With HSE06, we obtain for Pt in an interstitial position (Pt_i) in sapphire (Al2O3) (charge +1, spin 1/2, about C1 symmetry, nucleus: O with 4 Al at 1.91 to 2.06 Å and 1 Pt at 2.23 Å, 2.23 Å from the atom with the most spin) a ¹⁷O HFC principal value A_ii (lowest in magnitude) of -51.2 MHz, an intermediate-magnitude principal value of the ¹⁷O hyperfine tensor of -51.2 MHz, a ¹⁷O HFC principal value A_ii (greatest in magnitude) of -93.4 MHz and a core contribution to the ¹⁷O Fermi contact term of 10.8 MHz.
With HSE06, we obtain for a substitutional Os impurity at the Hf site (Os_Hf) in m-HfO2 (charge +3, spin 1/2, about C1 symmetry, nucleus: O with 1 Os at 1.96 Å and 2 Hf at 2.14 to 2.16 Å, 1.96 Å from the atom with the most spin) a ¹⁷O HFC principal value A_ii (lowest in magnitude) of 2.23 MHz, an intermediate-magnitude principal value of the ¹⁷O hyperfine tensor of 7.23 MHz, a ¹⁷O HFC principal value A_ii (greatest in magnitude) of -13.8 MHz and a core contribution to the ¹⁷O Fermi contact term of 1.99 MHz.
Calculations on a substitutional Ti impurity at the Y site (Ti_Y) in cubic Y2O3 (charge +2, spin 1/2, on the Y site with 6 O at a mean 2.28 Å, about C1 symmetry, nucleus: O with 4 Y at 2.21 to 2.38 Å, 2.75 Å from the atom with the most spin) with HSE06 yield a ¹⁷O HFC principal value A_ii (lowest in magnitude) of -0.73 MHz, an intermediate-magnitude principal value of the ¹⁷O hyperfine tensor of -0.93 MHz, a ¹⁷O HFC principal value A_ii (greatest in magnitude) of -42.6 MHz and a core contribution to the ¹⁷O Fermi contact term of 11.8 MHz.
Calculations on a F–N defect pair (F_O–N_O) in zircon-type ZrSiO4 (charge +1, spin 1/2, about Cs symmetry, nucleus: O with 1 Si at 1.63 Å and 2 Zr at 2.12 to 2.30 Å, 2.78 Å from the atom with the most spin, mean of 2 alike) with HSE06 yield a ¹⁷O HFC principal value A_ii (lowest in magnitude) of -5.63 MHz, an intermediate-magnitude principal value of the ¹⁷O hyperfine tensor of -5.76 MHz, a ¹⁷O HFC principal value A_ii (greatest in magnitude) of -19.1 MHz and a core contribution to the ¹⁷O Fermi contact term of 3.39 MHz.